First-principles data

Crystal, Space group, Functional, Density ρ [g/cc], Energy relative to competing phases [meV per atom]
Li2NiAlO4, P2/m, r2SCAN+U, 4.14, 13